DFT results

Crystal & Space group & System & Method & Remark & Result \\
\hline
wurtzite aluminum nitride & - & Sr(Al) center, q = -1, n_def = 1 × 10²⁰ cm⁻³, no scattering by free carriers & PBEsol (partly with r2SCAN force constants) + T-matrix and Boltzmann transport & the same calculation in r2SCAN missed its lab check on dopants that give free carriers; the defect's scattering is probably a little low & average phonon-defect relaxation rate 1/τ at 2 THz, force-constant change only 1.9 ns⁻¹; average phonon-defect relaxation rate 1/τ at 3 THz, force-constant change only 18 ns⁻¹; average phonon-defect relaxation rate 1/τ at 4 THz, force-constant change only 240 ns⁻¹; average phonon-defect relaxation rate 1/τ at 6 THz, force-constant change only 140 ns⁻¹; average phonon-defect relaxation rate 1/τ at 8 THz, force-constant change only 110 ns⁻¹; average phonon-defect relaxation rate 1/τ at 12 THz, force-constant change only 50 ns⁻¹ \\
baddeleyite (zirconium dioxide) & - & Sb(Zr) center, q = +1, n_def = 1 × 10²⁰ cm⁻³, no scattering by free carriers & PBEsol (partly with r2SCAN force constants) + T-matrix and Boltzmann transport & the same calculation in r2SCAN missed its lab check on dopants that give free carriers; the defect's scattering is probably a little low; the host's anharmonic force constants fit less well than usual & average phonon-defect relaxation rate 1/τ at 1.5 THz, force-constant change only 13 ns⁻¹; average phonon-defect relaxation rate 1/τ at 2 THz, force-constant change only 83 ns⁻¹; average phonon-defect relaxation rate 1/τ at 3 THz, force-constant change only 54 ns⁻¹; average phonon-defect relaxation rate 1/τ at 4 THz, force-constant change only 42 ns⁻¹; average phonon-defect relaxation rate 1/τ at 6 THz, force-constant change only 51 ns⁻¹; average phonon-defect relaxation rate 1/τ at 8 THz, force-constant change only 64 ns⁻¹ \\
alpha-gallium(III) oxide & - & Fe(i) center, defect density 1e20 cm-3, +2 charge state, 4 unpaired spins, electron-phonon scattering not included & PBEsol (partly with r2SCAN force constants) + T-matrix and Boltzmann transport & the same calculation in r2SCAN missed its lab check on dopants that give free carriers; the defect's scattering is probably a little low; leaves out scattering by the defect's spin or reorientation & average phonon-defect relaxation rate 1/τ at 1.5 THz, force-constant change only 8.9 ns⁻¹; average phonon-defect relaxation rate 1/τ at 2 THz, force-constant change only 34 ns⁻¹; average phonon-defect relaxation rate 1/τ at 3 THz, force-constant change only 210 ns⁻¹; average phonon-defect relaxation rate 1/τ at 4 THz, force-constant change only 130 ns⁻¹; average phonon-defect relaxation rate 1/τ at 6 THz, force-constant change only 150 ns⁻¹; average phonon-defect relaxation rate 1/τ at 8 THz, force-constant change only 210 ns⁻¹ \\
c-BN & - & Zn on B's site, charge -1, no free-carrier scattering, 1e20 defects/cm³ & HSE06 (partly with r2SCAN force constants) + T-matrix and Boltzmann transport & the same calculation in r2SCAN missed its lab check on dopants that give free carriers; the defect's scattering is probably a little low & average phonon-defect relaxation rate 1/τ at 3 THz, force-constant change only 0.063 ns⁻¹; average phonon-defect relaxation rate 1/τ at 4 THz, force-constant change only 0.21 ns⁻¹; average phonon-defect relaxation rate 1/τ at 6 THz, force-constant change only 1.2 ns⁻¹; average phonon-defect relaxation rate 1/τ at 8 THz, force-constant change only 5.5 ns⁻¹; average phonon-defect relaxation rate 1/τ at 12 THz, force-constant change only 96 ns⁻¹; average phonon-defect relaxation rate 1/τ at 16 THz, force-constant change only 120 ns⁻¹ \\
4H-silicon carbide & P63mc, hexagonal & Ag(Si) center, 4H, Si(h) site, neutral charge state, 3 unpaired electrons, defect concentration 1×10²⁰ cm⁻³ & PBEsol (partly with r2SCAN force constants) + T-matrix and Boltzmann transport & the same calculation in r2SCAN missed its lab check; leaves out scattering by the defect's spin or reorientation; from a small supercell, whose images affect the defect strongly & average phonon-defect relaxation rate 1/τ at 2 THz, force-constant change only 0.23 ns⁻¹; average phonon-defect relaxation rate 1/τ at 3 THz, force-constant change only 1.3 ns⁻¹; average phonon-defect relaxation rate 1/τ at 4 THz, force-constant change only 5.1 ns⁻¹; average phonon-defect relaxation rate 1/τ at 6 THz, force-constant change only 120 ns⁻¹; average phonon-defect relaxation rate 1/τ at 8 THz, force-constant change only 110 ns⁻¹; average phonon-defect relaxation rate 1/τ at 12 THz, force-constant change only 88 ns⁻¹ \\
zinc-blende GaAs & F-43m & P on Ga's site, charge +1, 1 unpaired electron, no free-carrier scattering, 1e20 defects/cm³ & r2SCAN + T-matrix and Boltzmann transport & this method missed its lab check on dopants that give free carriers; the defect's scattering is probably a little low; leaves out scattering by the defect's spin or reorientation & average phonon-defect relaxation rate 1/τ at 0.5 THz, force-constant change only 0.52 ns⁻¹; average phonon-defect relaxation rate 1/τ at 1 THz, force-constant change only 18 ns⁻¹; average phonon-defect relaxation rate 1/τ at 1.5 THz, force-constant change only 180 ns⁻¹; average phonon-defect relaxation rate 1/τ at 2 THz, force-constant change only 91 ns⁻¹; average phonon-defect relaxation rate 1/τ at 3 THz, force-constant change only 34 ns⁻¹; average phonon-defect relaxation rate 1/τ at 4 THz, force-constant change only 41 ns⁻¹ \\
indium gallium zinc oxide & R3m, rhombohedral & F(O) center, ordered structure, O site coordinated by 1 Ga and 3 Zn, +1 charge state, electron-phonon scattering neglected, defect concentration 1×10²⁰ cm⁻³ & HSE06 (partly with r2SCAN force constants) + T-matrix and Boltzmann transport & the same calculation in r2SCAN missed its lab check on dopants that give free carriers; the defect's scattering is probably a little low; the real, disordered material conducts heat much less well & average phonon-defect relaxation rate 1/τ at 0.5 THz, force-constant change only 0.016 ns⁻¹; average phonon-defect relaxation rate 1/τ at 1 THz, force-constant change only 0.32 ns⁻¹; average phonon-defect relaxation rate 1/τ at 1.5 THz, force-constant change only 2.9 ns⁻¹; average phonon-defect relaxation rate 1/τ at 2 THz, force-constant change only 37 ns⁻¹; average phonon-defect relaxation rate 1/τ at 3 THz, force-constant change only 37 ns⁻¹; average phonon-defect relaxation rate 1/τ at 4 THz, force-constant change only 38 ns⁻¹ \\
hexagonal gallium nitride & - & As(N) center, charge state +1, 1 unpaired electron, free-carrier scattering neglected, defect concentration 1 × 10²⁰ cm⁻³ & HSE06 (partly with r2SCAN force constants) + T-matrix and Boltzmann transport & the same calculation in r2SCAN missed its lab check on dopants that give free carriers; the defect's scattering is probably a little low; leaves out scattering by the defect's spin or reorientation; rough, as its electronic state depends on the k-points & average phonon-defect relaxation rate 1/τ at 1 THz, force-constant change only 0.61 ns⁻¹; average phonon-defect relaxation rate 1/τ at 1.5 THz, force-constant change only 3.7 ns⁻¹; average phonon-defect relaxation rate 1/τ at 2 THz, force-constant change only 15 ns⁻¹; average phonon-defect relaxation rate 1/τ at 3 THz, force-constant change only 95 ns⁻¹; average phonon-defect relaxation rate 1/τ at 4 THz, force-constant change only 150 ns⁻¹; average phonon-defect relaxation rate 1/τ at 6 THz, force-constant change only 80 ns⁻¹ \\
β-silicon nitride & P63/m, hexagonal & C(N) center, N site at Wyckoff 2c (3-fold axis), q = -1, without phonon–carrier scattering, defect density 1e20 cm⁻³ & PBEsol (partly with r2SCAN force constants) + T-matrix and Boltzmann transport & the same calculation in r2SCAN missed its lab check on dopants that give free carriers; the defect's scattering is probably a little low; the change in the bonds probably reaches beyond the atoms calculated; this method makes the pure crystal's conductivity far too high & average phonon-defect relaxation rate 1/τ at 2 THz, force-constant change only 0.14 ns⁻¹; average phonon-defect relaxation rate 1/τ at 3 THz, force-constant change only 0.95 ns⁻¹; average phonon-defect relaxation rate 1/τ at 4 THz, force-constant change only 2.0 ns⁻¹; average phonon-defect relaxation rate 1/τ at 6 THz, force-constant change only 19 ns⁻¹; average phonon-defect relaxation rate 1/τ at 8 THz, force-constant change only 32 ns⁻¹; average phonon-defect relaxation rate 1/τ at 12 THz, force-constant change only 23 ns⁻¹ \\
bixbyite In2O3 & Ia-3 & C on O's site, charge +4, C relaxed off the site, like an interstitial beside a vacancy, no free-carrier scattering, 1e20 defects/cm³ & PBEsol (partly with r2SCAN force constants) + T-matrix and Boltzmann transport & the same calculation in r2SCAN missed its lab check on dopants that give free carriers; the defect's scattering is probably a little low; the change in the bonds probably reaches beyond the atoms calculated; rough, as an atom is too loosely held to be harmonic & average phonon-defect relaxation rate 1/τ at 0.5 THz, force-constant change only 0.36 ns⁻¹; average phonon-defect relaxation rate 1/τ at 1 THz, force-constant change only 6.0 ns⁻¹; average phonon-defect relaxation rate 1/τ at 1.5 THz, force-constant change only 34 ns⁻¹; average phonon-defect relaxation rate 1/τ at 2 THz, force-constant change only 120 ns⁻¹; average phonon-defect relaxation rate 1/τ at 3 THz, force-constant change only 170 ns⁻¹; average phonon-defect relaxation rate 1/τ at 4 THz, force-constant change only 150 ns⁻¹ \\
zinc-blende BP & F-43m & interstitial Ni, neutral, 1e20 defects/cm³ & HSE06 (partly with r2SCAN force constants) + T-matrix and Boltzmann transport & the same calculation in r2SCAN missed its lab check & average phonon-defect relaxation rate 1/τ at 1.5 THz, force-constant change only 0.094 ns⁻¹; average phonon-defect relaxation rate 1/τ at 2 THz, force-constant change only 0.31 ns⁻¹; average phonon-defect relaxation rate 1/τ at 3 THz, force-constant change only 1.9 ns⁻¹; average phonon-defect relaxation rate 1/τ at 4 THz, force-constant change only 7.9 ns⁻¹; average phonon-defect relaxation rate 1/τ at 6 THz, force-constant change only 88 ns⁻¹; average phonon-defect relaxation rate 1/τ at 8 THz, force-constant change only 64 ns⁻¹ \\
c-boron arsenide & - & Mg(B) center, q = -1, n_def = 1 × 10²⁰ cm⁻³, no scattering by free carriers & r2SCAN + T-matrix and Boltzmann transport & this method missed its lab check on dopants that give free carriers & average phonon-defect relaxation rate 1/τ at 1.5 THz, force-constant change only 0.62 ns⁻¹; average phonon-defect relaxation rate 1/τ at 2 THz, force-constant change only 2.3 ns⁻¹; average phonon-defect relaxation rate 1/τ at 3 THz, force-constant change only 39 ns⁻¹; average phonon-defect relaxation rate 1/τ at 4 THz, force-constant change only 140 ns⁻¹; average phonon-defect relaxation rate 1/τ at 6 THz, force-constant change only 78 ns⁻¹; average phonon-defect relaxation rate 1/τ at 8 THz, force-constant change only 56 ns⁻¹ \\
silicon-I & - & W(Si) center, neutral charge state, spin moment 2 μB, defect density 1×10²⁰ cm⁻³ & HSE06 (partly with r2SCAN force constants) + T-matrix and Boltzmann transport & the same calculation in r2SCAN missed its lab check; leaves out scattering by the defect's spin or reorientation; from a small supercell, whose images affect the defect strongly & average phonon-defect relaxation rate 1/τ at 1 THz, force-constant change only 0.12 ns⁻¹; average phonon-defect relaxation rate 1/τ at 1.5 THz, force-constant change only 0.63 ns⁻¹; average phonon-defect relaxation rate 1/τ at 2 THz, force-constant change only 2.2 ns⁻¹; average phonon-defect relaxation rate 1/τ at 3 THz, force-constant change only 23 ns⁻¹; average phonon-defect relaxation rate 1/τ at 4 THz, force-constant change only 160 ns⁻¹; average phonon-defect relaxation rate 1/τ at 6 THz, force-constant change only 90 ns⁻¹ \\
zinc-blende aluminum antimonide & - & Ge(Sb) center, q = -1, n_def = 1 × 10²⁰ cm⁻³, no scattering by free carriers & HSE06 (partly with r2SCAN force constants) + T-matrix and Boltzmann transport & the same calculation in r2SCAN missed its lab check on dopants that give free carriers; the defect's scattering is probably a little low & average phonon-defect relaxation rate 1/τ at 0.5 THz, force-constant change only 0.00078 ns⁻¹; average phonon-defect relaxation rate 1/τ at 1 THz, force-constant change only 0.021 ns⁻¹; average phonon-defect relaxation rate 1/τ at 1.5 THz, force-constant change only 0.41 ns⁻¹; average phonon-defect relaxation rate 1/τ at 2 THz, force-constant change only 2.8 ns⁻¹; average phonon-defect relaxation rate 1/τ at 3 THz, force-constant change only 3.2 ns⁻¹ \\
cassiterite (tin dioxide) & - & H(O) center, q = +1, n_def = 1 × 10²⁰ cm⁻³, no scattering by free carriers & r2SCAN + T-matrix and Boltzmann transport & this method missed its lab check on dopants that give free carriers; the defect's scattering is probably a little low; rough, as a distortion around the defect is nearly unstable & average phonon-defect relaxation rate 1/τ at 1.5 THz, force-constant change only 16 ns⁻¹; average phonon-defect relaxation rate 1/τ at 2 THz, force-constant change only 150 ns⁻¹; average phonon-defect relaxation rate 1/τ at 3 THz, force-constant change only 66 ns⁻¹; average phonon-defect relaxation rate 1/τ at 4 THz, force-constant change only 42 ns⁻¹; average phonon-defect relaxation rate 1/τ at 6 THz, force-constant change only 70 ns⁻¹; average phonon-defect relaxation rate 1/τ at 8 THz, force-constant change only 49 ns⁻¹ \\
sapphire (aluminum oxide) & - & Si(Al) center, q = +1, n_def = 1 × 10²⁰ cm⁻³, no scattering by free carriers & r2SCAN + T-matrix and Boltzmann transport & this method missed its lab check on dopants that give free carriers; the defect's scattering is probably a little low & average phonon-defect relaxation rate 1/τ at 2 THz, force-constant change only 0.019 ns⁻¹; average phonon-defect relaxation rate 1/τ at 3 THz, force-constant change only 0.13 ns⁻¹; average phonon-defect relaxation rate 1/τ at 4 THz, force-constant change only 0.57 ns⁻¹; average phonon-defect relaxation rate 1/τ at 6 THz, force-constant change only 7.4 ns⁻¹; average phonon-defect relaxation rate 1/τ at 8 THz, force-constant change only 32 ns⁻¹; average phonon-defect relaxation rate 1/τ at 12 THz, force-constant change only 55 ns⁻¹ \\